Calculated properties

Ga3PAs2 (space group Imm2), (100) surface, 7.9 Å film; HSE06@PBE; electron affinity: 3.75 eV
AgNi2Sn (110) surface (space group Fm-3m), film thickness 8.6 Å; PET-OMAD-S (machine-learned potential); surface formation energy: 1.22 J m-2
ordered TaBr2.5Cl1.5 (space group Cm); PBE+D3(BJ) (remark: doubtful); relative permittivity εr (electronic contribution, averaged over directions): 4.816
AlGa3N6Sc2 (space group P3m1); PET-MAD-S 1.6 (machine-learned potential); formation energy: -1.07 eV/atom
CrGeTe3, nanosheet; HSE; ionization energy: 5.19 eV
Bi2Sb2Se3Te3, nanosheet; GGA-PBE; cell parameter a: 4.242 Å; unit-cell edge length b: 7.370 Å; vertical distance between the top and bottom atoms: 7.386 Å
Cu2IrO6Os (space group R-3); r²SCAN (remark: doubtful: it includes the strain energy of another functional's geometry); formation energy referenced to the R-3c phases of CuOsO3 and CuIrO3: -18.01 meV per atom
ordered Hf0.5Ti0.5Se2 (space group P-3m1), vanadium atom occupying a Ti lattice site, substituted fraction x = 1/4; PBE+D3(BJ); cell parameter a: 3.593 Å; c lattice constant: 11.88 Å; average of the 6 shortest interatomic distances from the doping site: 2.538 Å; per-atom volume change ΔV/V0: -0.831 %
TaVO5 (space group P21/m), (010) surface, 5.6 Å film; LDA+U; ionization energy: 6.99 eV
gallium monosulfide (space group P-6m2), nanosheet, 1 layer thick; HSE06@PBE; theoretical lowest direct band-gap energy E_dir: 3.599 eV; vs measured: bulk GaS (hexagonal layered, P63/mmc): smallest direct gap 3.1 eV
SiGe7 (space group P-43m); PET-MAD-S 1.6 (machine-learned potential); volume: 22.5 Å3/atom
WHfMo2Se8 (space group Pmm2); SCAN (remark: doubtful: it includes the strain energy of another functional's geometry); formation energy: -0.71 eV/atom
NiRu (space group R-3m), (11-20) surface, 7.9 Å film; GGA-PBE; surface formation energy: 2.51 J m-2
TaNbO5 (space group Pm), neutral O vacancy (site 5 of 5), 28-atom cell; GGA-PBEsol; mean outward NN displacement Δr around the defect: 0.305 Å; maximum host-atom displacement Δr_max: 0.350 Å
Hf2S3Se5Sn2 (space group Pm), neutral S vacancy (site 2 of 3), supercell size: 24 atoms, reference: pure elements; PBE+D3(BJ) (remark: doubtful); formation enthalpy: 1.83 eV
S2TlY (11-20) surface (space group R-3m), film thickness 5.9 Å; GGA-PBEsol; surface formation energy: 0.83 J m-2
nickelous oxide (space group Fm-3m); GGA-PBEsol (remark: not the ground state); magnetization M: 0.57 μ_B/atom
monoclinic hafnium(IV) oxide (space group P21/c), Ta atom occupying a Hf lattice site, 25% Ta substitution; GGA-PBE (remark: doubtful); maximum local spin moment: 0.542 Bohr magnetons
Au2Cu (0001) surface (space group P-3m1), film thickness 19.9 Å; GGA-PBEsol; vacuum work function: 4.94 eV
wurtzite InN (space group P63mc), (10-10) surface, 6.1 Å film; LDA (remark: doubtful: it includes the strain energy of another functional's geometry); surface formation energy: 1.41 J m-2
Nb3O8V (space group Immm); SevenNet-0 (machine-learned potential); compression modulus: 168 GPa
NbO4W (100) surface (space group Cmmm), film thickness 7.0 Å; GGA-PBE; mean nearest-neighbour distance: 1.952 Å; film thickness measured between the outermost atomic centers: 6.938 Å; shortest interatomic contact: 1.876 Å
ORb (100) surface (space group Immm), film thickness 4.2 Å; r²SCAN; ionization energy: 1.98 eV
BrClCu2Te4, nanosheet; PBE+D3; mixing enthalpy ΔH_mix with respect to CuTe2Cl and CuTe2Br in the same 2D structure: 0.363 meV per atom